Calculated properties

formula & symmetry & functional & index of refraction at 589 nm for light polarized 26° from the c-axis & refractive index at 589 nm for light polarized at 53° to a & b-axis refractive index at 589 nm \\
\hline
Cd3(C4O4)2(OH)2 & C2/m & r2SCAN+rVV10 shifted to the HSE06 gap & 1.62 & 2.12 & 2.13 \\